Computed values

## HfRh2Zn [P4/mmm]
rev-vdW-DF2 results
DOS near EF (about ±0.4 eV): 0.181 states/eV per atom

## InRh₄TiMg₂ [P4/mmm], point defect Si_In, 1 of 4 replaced
r2SCAN+D3(BJ) results
DOS near EF (about ±0.4 eV): 0.236 states/eV per atom

## Ca2PtPd3Ga4 [C222], Zn substituting for Ga (site 2 of 3), 1 in 12
DFT-HSE06 results
DOS near EF (about ±0.4 eV): 0.369 states/eV per atom

## Y₃Mg₅ [Cmmm]
DFT-HSE06 results
DOS near EF (about ±0.4 eV): 0.632 states/eV per atom

## Ga₃Rh₂Ru [P-3m1], neutral point defect V_Ga (next to 7 Rh and 1 Ru), 36-site supercell
DFT-HSE06 results
remark: doubtful
DOS near EF (about ±0.4 eV): 0.246 states/eV per atom

## InZnIrBa [R3m], neutral point defect Baᵢ, 32-site supercell
optB88-vdW results
DOS near EF (about ±0.4 eV): 0.596 states/eV per atom

## CuRu₃Ta₂Ti₂ [R3m]
HSEsol results
DOS near EF (about ±0.4 eV): 0.362 states/eV per atom

## Ga₄AgBa₂Ge₃ [C222], point defect Li_Ga (site 1 of 3), 1 of 12 replaced
DFT-PBEsol results
DOS near EF (about ±0.4 eV): 0.329 states/eV per atom

## BaIr2BP [I4mm], neutral B-on-P antisite, 25-atom cell
DFT-r2SCAN results
DOS near EF (about ±0.4 eV): 0.257 states/eV per atom

## Y₄Sb₃S [Cmmm], neutral point defect V_Sb (site 1 of 2), 32-site supercell
DFT-r2SCAN results
DOS near EF (about ±0.4 eV): 0.346 states/eV per atom

## Mo₃Ti₂Si₃ [C2/c], point defect Ag_Ti, 1 of 8 replaced
r2SCAN+rVV10 results
DOS near EF (about ±0.4 eV): 0.582 states/eV per atom

## NiCo₃Si₂ [Pmn2₁], neutral point defect Co_Si (next to 7 Co and 3 Ni), 24-site supercell
SOGGA results
DOS near EF (about ±0.4 eV): 0.880 states/eV per atom
spin polarization near the Fermi level: -32.79 %
net spin magnetic moment per cell: 11.16 Bohr magnetons
maximum spin magnetic moment on a single atom: 1.864 Bohr magnetons

## IrAgCu2Al4 [P3m1], neutral Al-on-Cu antisite (13-fold site), 32-atom cell
DFT-PBEsol results
DOS near EF (about ±0.4 eV): 0.239 states/eV per atom

## PdUSb₂ [P4/nmm], neutral point defect Pd_Sb (4-fold site), 32-site supercell
DFT-r2SCAN results
DOS near EF (about ±0.4 eV): 0.669 states/eV per atom
net spin magnetic moment per cell: 0.048 Bohr magnetons
maximum spin magnetic moment on a single atom: 2.334 Bohr magnetons

## Zr₅Ge₃N [P6₃/mcm], neutral point defect V_N, 36-site supercell
HISS results
DOS near EF (about ±0.4 eV): 0.356 states/eV per atom

## NiAs-type PtSn [P63/mmc], Hf substituting for Sn, 1 in 16
DFT-HSE06 results
DOS near EF (about ±0.4 eV): 0.282 states/eV per atom

## Mn₂W [Fd-3m]
LAK results
DOS near EF (about ±0.4 eV): 1.161 states/eV per atom

## B2 MnNi
r2SCAN+rVV10 results
DOS near EF (about ±0.4 eV): 0.487 states/eV per atom
spin polarization near the Fermi level: -36.70 %
maximum spin magnetic moment on a single atom: 3.857 Bohr magnetons

## Ti₂TaSr₃O₉ [P-3m1], neutral point defect V_O (next to 2 Ti), 30-site supercell
DFT-PBEsol results
DOS near EF (about ±0.4 eV): 0.312 states/eV per atom

## Ti3AlC [Pm-3m]
OFR2 results
DOS near EF (about ±0.4 eV): 0.676 states/eV per atom

## Mg2NiAg [Fm-3m]
DFT-HSE06 results
DOS near EF (about ±0.4 eV): 0.327 states/eV per atom

## Hf2TiSe4Te2, neutral Te vacancy (next to 1 Hf and 2 Ti) in a sheet, 27-atom cell
optB88-vdW results
DOS near EF (about ±0.4 eV): 0.423 states/eV per atom

## In₈Cu₂AgNi [C222]
DFT-HSE06 results
DOS near EF (about ±0.4 eV): 0.326 states/eV per atom

## AlGa₆Y [P4/mmm], neutral point defect Cᵢ, 64-site supercell
DFT-r2SCAN results
DOS near EF (about ±0.4 eV): 0.367 states/eV per atom

## Ga₆NiCa [P4/mmm], point defect Al_Ga (9-fold site), 1 of 24 replaced
BEEF-vdW results
DOS near EF (about ±0.4 eV): 0.279 states/eV per atom

## NiAs-type palladium monotelluride
optB88-vdW results
DOS near EF (about ±0.4 eV): 0.515 states/eV per atom

## Ni₃IrY₂As₄ [P-4m2], neutral point defect Irᵢ, 30-site supercell
HISS results
remark: doubtful: a label or description may not fit the structure that was computed
DOS near EF (about ±0.4 eV): 0.276 states/eV per atom

## Sc5BiTe4 [C2/m], P substituting for Te (site 1 of 2), 1 in 12
DFT (LDA) results
DOS near EF (about ±0.4 eV): 0.641 states/eV per atom

## Cu₃Co₂Zr₃ [P31m], neutral point defect V_Zr, 24-site supercell
HISS results
DOS near EF (about ±0.4 eV): 0.523 states/eV per atom

## NiPd₃Zr₃As₄ [Pm], neutral point defect V_Pd (next to 4 As), 33-site supercell
HISS results
DOS near EF (about ±0.4 eV): 0.139 states/eV per atom

## W₄Ta₂CN₅ [P3m1], neutral point defect V_C, 48-site supercell
DFT-PBEsol results
DOS near EF (about ±0.4 eV): 0.332 states/eV per atom

## Nb₃Se₄ [P6₃/m], point defect Si_Nb, 1 of 12 replaced
AM05 results
DOS near EF (about ±0.4 eV): 0.449 states/eV per atom